Computed values

Sr$_{2}$TiNbO$_{6}$ [P4/mmm] by DFT-PBEsol → ΔE$_{f}$ -3.11 eV/atom
cubic double perovskite Sr$_{2}$MnMoO$_{6}$ by DFT-PBEsol (remark: doubtful) → ΔE$_{f}$ -2.48 eV/atom
Bi2FeAlO6 [C2/m] by DFT-r2SCAN (remark: doubtful: it includes the strain energy of another functional's geometry) → ΔE$_{f}$ -1.75 eV/atom
CaF2 [Pnma] by DFT-r2SCAN → ΔE$_{f}$ -4.23 eV/atom [experiment: CaF2 (Fm-3m): formation enthalpy -1228 kJ/mol, or -4.2425 eV/atom (298 K)]
NbW$_{5}$IrPt [Pmm2] by PET-OMat-S (machine-learned potential) → ΔE$_{f}$ -0.06 eV/atom
ZrTiSi$_{2}$ [Pmn2$_{1}$] by DFT-PBEsol → ΔE$_{f}$ -0.92 eV/atom
TiWAlC [P-6m2], P-6m2 order with 0% unlike pairs by DFT (LDA) → ΔE$_{f}$ -0.42 eV/atom
Hf$_{2}$TiNbSi$_{4}$ [Pmmm] by DFT-PBE → ΔE$_{f}$ -0.43 eV/atom